Computed values

Li2H2NCl (Pm) by DFT-PBE => mean first-shell distance ⟨R⟩ for the N site 1.036 Å
trigonal ZrSnSe4 (P-3m1), (0001) biaxial strain, ε = +2% by PBE0 => theoretical bandgap energy 1.59 eV
cubic rubidium selenide, at 4 gigapascals by GW (G0W0@PBE) => theoretical E_g (direct) 4.212 eV
MgCdGa4O8 (F-43m) by DFT-PBE => electron effective mass m* 0.23 m_e
Sn2S3Se, two-dimensional crystal, in the W2S3Se lattice by DFT-PBEsol => electronic DOS in a window of about ±0.2 eV centered on the Fermi energy 0.250 states/eV per atom
rhombohedral In3Ga2Sb5 (R3m), (0001) biaxial strain, ε = -0.75% by DFT-PBEsol (remark: doubtful) => electronic DOS in a window of about ±0.2 eV centered on the Fermi energy 0.029 states/eV per atom
Zn2HgTe3 (I-4m2), on the lattice of Cd2HgTe3 by DFT-PBEsol => theoretical bandgap energy 0.00 eV
tetragonal PbSn4S5 (I4/mmm) by MACE-MPA-0 (machine-learned potential) => volume 25.5 Å^3/atom
bcc molybdenum by DFT (LDA) => bulk modulus K 291 GPa [lab value: bulk modulus 272.5 GPa (298 K, isothermal)]
trigonal HfTaNbC3 (P-3m1), ordering with P-3m1 symmetry, 33% of pairs unlike by DFT-PBE => density ρ 11.61 g cm⁻³, mean nearest-neighbour (NN) spacing 2.254 Å, lattice parameter along the a axis 3.201 Å, lattice parameter c 15.74 Å
tetragonal Mg4CBr4 (I4/mmm), at 1.5 gigapascals by PBE+D3 => electron effective mass m* 0.14 m_e
tetragonal NaAuRe2O8 (I-4) by DFT-PBEsol => lattice parameter along the a axis 5.398 Å, lattice parameter c 11.28 Å, density ρ 7.281 g cm⁻³, mean nearest-neighbour (NN) spacing 1.860 Å, shortest Na–X distance (X in the first shell) 2.452 Å, longest Na bond length in the first coordination shell 2.652 Å
orthorhombic Ti2Sn3O10 (Cmmm) by HSE06+D3(BJ) => theoretical E_g (direct) 3.315 eV
monoclinic InGa5As6 (Cm) by MACE-MPA-0 (machine-learned potential) => volume 24.7 Å^3/atom
trigonal VSnS2Se2 (P3m1) by PBE+D3(BJ) => net magnetization 0.17 μB per atom
ScAl5N6 (C2/m) by DFT-PBEsol (remark: without LO-TO splitting) => highest phonon wavenumber at q = 0 (without LO–TO splitting) 752 1/cm
tetragonal LaLuNb2O8 (I-4) by SevenNet-l3i5+D3(BJ) (machine-learned potential) => elastic stiffness constant C11 219.2 GPa, elastic stiffness constant C12 121.1 GPa, elastic stiffness constant C13 80.15 GPa, elastic stiffness constant C33 185.7 GPa, elastic stiffness constant C44 33.60 GPa
CdFeMn4O8 (F-43m) by PBE+U => net magnetization 0.86 μB per atom
monoclinic LiV2O2F3 (Cc) by PBE+U => formation energy -2.90 eV per atom
triclinic K2SnSe3 (P-1) by DFT-PBEsol => lattice parameter along the a axis 6.811 Å, b lattice parameter 7.561 Å, lattice parameter c 8.670 Å, density ρ 3.654 g cm⁻³, mean nearest-neighbour (NN) spacing 2.791 Å [lab value: density 3.53 g/cm³ (triclinic, single crystal, calculated from X-ray cell)]
Ta3Sn (P63/mmc) by SevenNet-0 (machine-learned potential) => formation energy 0.02 eV per atom
trigonal Na2SO (P31m) by DFT-PBE (remark: doubtful) => directionally averaged hole effective mass (harmonic mean) 2.881 m_e
BaSrTiSnO6 (P4/nmm) by rigid-ion Morse (force field) (remark: doubtful: the cells may differ in a second way, such as a distortion that only some of them made, so their differences needn't come from the stated change) => energy relative to the ordered I-4 structure -4.159 meV per atom
GeTaVS6, two-dimensional crystal, uniaxially strained in-plane by +6%, normal to a shortest lattice vector by SCAN => ionisation energy 5.72 eV